Compound & Symmetry & System & Functional & Remark & Result \\
\hline
molybdenum & Im-3m & pair of substitutional silicon (replacing molybdenum) and interstitial hydrogen atoms, 108-site cell, d_pair = 2.89 Å, 2 host neighbors in common, CN(H–Mo) = 4 & RPBE on rescaled r2SCAN geometries & not checked against measurements & binding energy (positive for attraction) 0.039 eV \\
Ru & P63/mmc & F-O pair (F off-centre on a vacant Ru site and interstitial O), 96-site supercell & RPBE on rescaled r2SCAN geometries & not checked against measurements; may include binding to the vacancy beside F; the interaction reaches far, so further shells and periodic images may matter & E_b of the most stable configuration found (E_b > 0 for attraction) 2.048 eV \\
Cu & Fm-3m & Ni-F pair (Ni on Cu's site and F on Cu's site), 108-site supercell, 3.99 Å apart, on lattice sites 3.57 Å apart, sharing no host neighbours & PBEsol on rescaled r2SCAN geometries & the same calculation in r2SCAN missed its lab check on indium's pairs in Cu and Ag & binding energy (positive for attraction) -0.006 eV \\